revPBE gives a neutral H interstitial in Pb2HfZrO6 in R3m (30-atom cell) a computed gap between filled and empty levels of 0.248 eV.
vdW-DF-cx predicts that hexagonal-diamond Ge has a computed gap between filled and empty levels of 0.000 eV.